Q: What does r²SCAN+SOC give for substitutional zinc on the aluminum site (Zn_{Al}) (next to 6 Al and 8 Ru) in Ru3PtAl4 (Pmmm, No. 47) (1 in 16) (remark: doubtful: it includes the strain energy of another functional's geometry)?
A: The energy of substitution is 1.78 eV.

Task: estimate the HSE result for Tl substituting for In (4-fold site) in Ba2In2O5 (Ima2) (1 in 8) (remark: doubtful: it includes the strain energy of another functional's geometry).
Answer: energy of substitution 2.27 eV

Q: What does GGA-PBEsol give for substitutional calcium on the strontium site (Ca_{Sr}) in Sr3Ta4O12 (Im-3, No. 204) (1 in 6)?
A: The energy of substitution is 0.39 eV.

Q: What does r²SCAN+D3(BJ) give for Ir substituting for Hg in cinnabar-type HgSe (P3221) (1 in 12) (remark: doubtful: it includes the strain energy of another functional's geometry)?
A: The energy of substitution is 1.38 eV.

Task: estimate the r²SCAN+D4 result for substitutional chlorine on the selenium site (Cl_{Se}) in AgZn2GaSe4 (I-42m, No. 121) (1 in 16) (remark: doubtful: it includes the strain energy of another functional's geometry).
Answer: energy of substitution 0.96 eV

Q: What does r²SCAN+SOC give for substitutional gallium on the palladium site (Ga_{Pd}) in CsCl-type PdIn (1 in 16) (remark: doubtful)?
A: The energy of substitution is 1.92 eV.

Q: What does r²SCAN+SOC give for substitutional platinum on the gold site (Pt_{Au}) in YAuAl (Pnma, No. 62) (1 in 8) (remark: doubtful: it includes the strain energy of another functional's geometry)?
A: The energy of substitution is -0.92 eV.

Task: estimate the GGA-PBEsol result for La substituting for Ba in Ba2BiTaO6 (R-3) (1 in 8).
Answer: energy of substitution 0.22 eV

Q: What does r²SCAN+rVV10 give for substitutional ruthenium on the titanium site (Ru_{Ti}) in Ti2AlC MAX phase (1 in 16)?
A: The energy of substitution is 1.35 eV.

Task: estimate the r²SCAN+D3(BJ)-ATM result for P substituting for S (site 5 of 5) in Hf2Zr2S5Se3 (P3m1) (1 in 15) (remark: doubtful: the cell isn't fully relaxed).
Answer: energy of substitution 3.04 eV

Task: estimate the HSE result for substitutional phosphorus on the oxygen site (P_{O}) (site 1 of 2) in MgAl2TiO6 (R3, No. 146) (1 in 24).
Answer: energy of substitution 8.90 eV

Q: What does GGA-PBEsol give for substitutional boron on the carbon site (B_{C}) in TaMoCN (P-3m1, No. 164) (1 in 8)?
A: The energy of substitution is 0.55 eV.

Q: What does r²SCAN give for substitutional zinc on the magnesium site (Zn_{Mg}) in MgTiFe4 (F-43m, No. 216) (1 in 4) (remark: doubtful)?
A: The energy of substitution is -0.09 eV.

Q: What does r²SCAN give for Zn substituting for Ge (6-fold site) in CaGe2O5 (Pbam) (1 in 8)?
A: The energy of substitution is 4.28 eV.

Q: What does BLYP give for Mg substituting for In (site 2 of 5) in In5GaP3As3 (Pm) (1 in 10) (remark: doubtful: it includes the strain energy of another functional's geometry)?
A: The energy of substitution is -0.41 eV.

Task: estimate the GGA-PBEsol result for Cd substituting for Pb (6-fold site) in Pb3O4 (P42/mbc) (1 in 12) (remark: doubtful).
Answer: energy of substitution 2.00 eV